compound & space group & case & functional & remark & result \\
\hline
In3Al3P4Sb2 & P1 & - & r2SCAN+D3(BJ) & - & calculated maximum gap around the Fermi energy 0.466 eV; calculated E_LUMO − E_HOMO 0.466 eV \\
Y3Cu4Zn2 & C2/m & (1 1 0) slab, 15.5-Å-thick slab & DFT-r2SCAN & - & work function φ 3.6 eV \\
Co3Pd3Ni & R3m & - & vdW-DF2 & doubtful: it includes the strain energy of another functional's geometry & formation energy per atom 0.2 eV per atom \\
Ca2LaRh & Cmcm & (110) surface, 7.5 Å film & DFT-HSE06 & doubtful: it includes the strain energy of another functional's geometry & γ_surf 0.7 J/m² \\
Ca5RhPd4 & P4/mmm & (1 1 0) slab, 9.9-Å-thick slab & DFT-r2SCAN & - & average DOS within approximately ±0.2 eV of the Fermi level 0.372 states/eV per atom \\
CrB-type tantalum monoboride & - & Ta-site Ag, 1 in every 14 substituted & mBEEF & - & average DOS within approximately ±0.4 eV of the Fermi level 0.249 states/eV per atom \\
Hf3Ti7Ga3Sb3 & P-62m & neutral Sb on the Hf site, 32-atom simulation cell, with respect to the elemental phases & PET-OMAD-S (machine-learned potential) & - & formation energy 2.0 eV \\
Al3PAsSb & C2221 & - & DFT (LDA) & doubtful: it includes the strain energy of another functional's geometry & formation energy per atom -0.4 eV per atom \\